We ran transition-state theory on HSE06-D3(BJ)//r²SCAN+rVV10 on the reaction O-H* + MoF6 → O-MoF5* + HF at a full inhibitor layer of bis(dimethylamino)dimethylsilane (bound by SiMe2(NMe2)2 + H* → SiC4H12N* + C2H7N; 2.1 per nm²), less one molecule per cell, on amorphous SiO<sub>2</sub> surface with an OH density of 4.1 nm⁻² (1.45 nm² slab cell, gas phase at 10 Pa) (remark: not checked against measurements; its electronic state is in doubt; one patch of a glass that a learned potential made; the reference layer relaxed to a lower form; the slab has a lower form; with estimated vibrations) and found that its Arrhenius activation energy of the reaction from the adsorbed state at 400 °C is 1.07 eV and its log10 of the rate constant from the adsorbed state in s⁻¹ at 400 °C is 4.0.
We ran transition-state theory on r²SCAN+rVV10 on the reaction N-H* + MoCl5 → N-MoCl4* + HCl at a full inhibitor layer of CF3COOH (bound by CF3COOH + NH2* → C2O2F3* + NH3; 3.4 per nm²), less one molecule per cell, on non-crystalline Si<sub>3</sub>N<sub>4</sub> with 4.3 surface NH<sub>2</sub> and 4.3 surface NH per square nanometer (1.16 nm² slab cell, gas phase at 10 Pa) (remark: not checked against measurements; its edge-sharing tetrahedra may be unusually reactive; one patch of a glass that a learned potential made; the slab has a lower form; with estimated vibrations) and found that its Arrhenius activation energy of the reaction from the adsorbed state at 400 °C is 1.30 eV, its log10(A / s⁻¹) for the reaction from the adsorbed state at 400 °C is 13.2, its log10 of the rate constant from the adsorbed state in s⁻¹ at 400 °C is 3.4, its log10 of the rate constant of the reverse reaction in s⁻¹ at 400 °C is 12.2 and its log10 of the reactive uptake coefficient at 400 °C is -6.3.
When the reaction AlMe3 → AlMe2* + Me* (AlMe3 = trimethylaluminium) at a full inhibitor layer of butanethiol (bound by BuSH → C4H9S* + ½ H2; 5.7 per nm²) on clean (0001) facet of Ru (1.57 nm² slab cell, gas phase at 10 Pa) is calculated with transition-state theory on optB88-vdW//r²SCAN+rVV10 (remark: not checked against measurements; from a constrained structure, not a true saddle; the inhibitors move aside, over an unknown barrier; the top may be a constrained point on the way into the layer; with estimated vibrations), the Arrhenius activation energy of the reaction from the adsorbed state at 250 °C is 1.96 eV, the log10 of the rate constant from the adsorbed state in s⁻¹ at 250 °C is -8.0, the log10 of the rate constant of the reverse reaction in s⁻¹ at 250 °C is 2.6 and the log10 of the site-normalised forward rate (s⁻¹) at 250 °C, reverse step neglected is -15.6.
When the reaction O-H* + Si3H8 → O-SiH(SiH3)2* + H2 on amorphous Al<sub>2</sub>O<sub>3</sub> surface with an OH density of 7.2 nm⁻² (1.11 nm² slab cell, gas phase at 10 Pa) is calculated with transition-state theory on r²SCAN+rVV10 (remark: this method missed its lab check on sticking probabilities; a higher saddle may lie on the way; includes a surface proton's move; one patch of a glass that a learned potential made; other bonds change too; the slab has a lower form), the Arrhenius activation energy of the reaction from the adsorbed state at 250 °C is 0.81 eV, the log10(A / s⁻¹) for the reaction from the adsorbed state at 250 °C is 11.4 and the log10 of the rate constant from the adsorbed state in s⁻¹ at 250 °C is 3.6.